Simulation summary

4H-SiC [P63mc], F on C's site next to Si on C's site, 4H polytype, charge +3, on the C site with 4 Si at 1.89 Å | r²SCAN (remark: such values missed their lab check) | initial-state C 1s binding-energy shift from the perfect crystal (mean over 2 atoms 2.7 Å from the defect's centre): 1.31 eV | initial-state C 1s binding-energy shift from the perfect crystal (one atom 2.9 Å from the defect's centre): 1.48 eV | initial-state C 1s binding-energy shift from the perfect crystal (one atom 3.4 Å from the defect's centre, the lower in value of 2 sorts there): 1.43 eV | initial-state C 1s binding-energy shift from the perfect crystal (one atom 3.4 Å from the defect's centre, the higher in value of 2 sorts there): 1.52 eV | initial-state C 1s binding-energy shift from the perfect crystal (one atom 3.9 Å from the defect's centre): 1.17 eV | initial-state C 1s binding-energy shift from the perfect crystal (one atom 4.0 Å from the defect's centre, the lower in value of 2 sorts there): 1.17 eV
diamond (carbon), substitutional S next to substitutional B, charge -1 | r²SCAN (remark: such values missed their lab check; one k-point can split like atoms by about 0.3 eV) | initial-state C 1s binding-energy shift from the perfect crystal (one atom 1.9 Å from the defect's centre): -1.97 eV | initial-state C 1s binding-energy shift from the perfect crystal (mean over 2 atoms 2.0 Å from the defect's centre): -1.80 eV | initial-state C 1s binding-energy shift from the perfect crystal (one atom 2.1 Å from the defect's centre): -0.31 eV | initial-state C 1s binding-energy shift from the perfect crystal (mean over 2 atoms 2.2 Å from the defect's centre): -1.75 eV | initial-state C 1s binding-energy shift from the perfect crystal (one atom 2.6 Å from the defect's centre, the lower in value of 2 sorts there): -0.84 eV | initial-state C 1s binding-energy shift from the perfect crystal (mean over 2 atoms 2.6 Å from the defect's centre, the higher in value of 2 sorts there): -0.73 eV